[r²SCAN+rVV10] tetragonal YB₂C [No. 135]: width of the spectral range with hyperbolic behavior = 0.00 eV, CIELAB chroma C*_ab = 7, color coordinate L* = 64, redness (a*) = 2, CIE b* = 7, lowest plasma energy ħω_p over all polarisations = 1.85 eV